DFT results

We ran harmonic transition-state theory on RPBE//rev-vdW-DF2 on the surface dissociation step CCCC(ad) → 2 C2(ad) on IrAl(110), Al/Ir termination and found that its log10(k_1/s⁻¹), forward step, T = 200 °C is -1.9, its log10(k_1/s⁻¹), forward step, T = 300 °C is 0.7, its log10(k_1/s⁻¹), forward step, T = 400 °C is 2.5 and its log10 of the backward rate constant in site⁻¹ s⁻¹ at 300 °C and unit coverages is -4.1.
We ran harmonic transition-state theory on rev-vdW-DF2 on the surface reaction cyclo[CH2CHCHCH2CHCHCHCH](ads) → cyclo[CH2CHCHCHCHCHCHCH](ads) + H(ads) on Cu(111) (remark: this method missed its lab check on barriers) and found that its log10(k_1/s⁻¹), forward step, T = 200 °C is 7.4, its log10(k_1/s⁻¹), forward step, T = 300 °C is 8.6, its log10(k_1/s⁻¹), forward step, T = 400 °C is 9.4, its log10 of the backward rate constant in site⁻¹ s⁻¹ at 300 °C and unit coverages is 6.2 and its log10 of the reactive sticking coefficient at 300 °C is -2.1.
We ran harmonic transition-state theory on optB88-vdW//rev-vdW-DF2 on the surface reaction cyclo[C(C)CHCHCHCH](ads) → cyclo[C(C)CCHCHCH](ads) + H(ads) on Ir(111) (remark: the same calculation in rev-vdW-DF2 missed its lab check on barriers) and found that its log10(k_1/s⁻¹), forward step, T = 200 °C is 4.9, its log10(k_1/s⁻¹), forward step, T = 300 °C is 6.5, its log10(k_1/s⁻¹), forward step, T = 400 °C is 7.6 and its log10 of the backward rate constant in site⁻¹ s⁻¹ at 300 °C and unit coverages is 7.1.
When splitting of CH3N(C)CH2* into co-products CH3NC* and CH2* on the (110) face of molybdenum is calculated with harmonic transition-state theory on RPBE//rev-vdW-DF2, the log10(k_1/s⁻¹), forward step, T = 200 °C is 8.0, the log10(k_1/s⁻¹), forward step, T = 300 °C is 9.0, the log10(k_1/s⁻¹), forward step, T = 400 °C is 9.7 and the log10 of the backward rate constant in site⁻¹ s⁻¹ at 300 °C and unit coverages is -1.5.
When breakdown of CHCHCHCC already adsorbed on Ni/Si-terminated NiSi(111) into CHCHCH* and C2* is calculated with harmonic transition-state theory on r2SCAN+rVV10//rev-vdW-DF2 (remark: the same calculation in rev-vdW-DF2 missed its lab check on barriers), the log10(k_1/s⁻¹), forward step, T = 200 °C is -2.4, the log10(k_1/s⁻¹), forward step, T = 300 °C is 0.2, the log10(k_1/s⁻¹), forward step, T = 400 °C is 2.1 and the log10 of the backward rate constant in site⁻¹ s⁻¹ at 300 °C and unit coverages is -1.6.
When the reaction CHCH2CHC* → CCH2CHC* + H* on Ru(0001) is calculated with harmonic transition-state theory on RPBE//rev-vdW-DF2, the log10(k_1/s⁻¹), forward step, T = 200 °C is 11.5, the log10(k_1/s⁻¹), forward step, T = 300 °C is 11.8, the log10(k_1/s⁻¹), forward step, T = 400 °C is 12.1 and the log10 of the backward rate constant in site⁻¹ s⁻¹ at 300 °C and unit coverages is 7.6.
When AlHCl(a) → AlH(a) + Cl(a) on the Al-terminated (110) face of Al3Ti is calculated with harmonic transition-state theory on rev-vdW-DF2 (remark: this method missed its lab check on barriers), the log10(k_1/s⁻¹), forward step, T = 200 °C is 9.7, the log10(k_1/s⁻¹), forward step, T = 300 °C is 10.3, the log10(k_1/s⁻¹), forward step, T = 400 °C is 10.7 and the log10 of the backward rate constant in site⁻¹ s⁻¹ at 300 °C and unit coverages is 12.3.
We ran harmonic transition-state theory on optB88-vdW//rev-vdW-DF2 on the conversion of adsorbed CH3C(O)NC and adsorbed oxygen into adsorbed CH2C(O)NC and adsorbed OH on Ni(111) (remark: the same calculation in rev-vdW-DF2 missed its lab check on barriers) and found that its log10 of the forward rate coefficient in s⁻¹ per surface site at 200 °C, for unit coverages of the reactants is 0.2, its log10 of the forward rate coefficient in s⁻¹ per surface site at 300 °C, for unit coverages of the reactants is 2.3, its log10 of the forward rate coefficient in s⁻¹ per surface site at 400 °C, for unit coverages of the reactants is 3.8 and its log10 of the backward rate constant in site⁻¹ s⁻¹ at 300 °C and unit coverages is 11.4.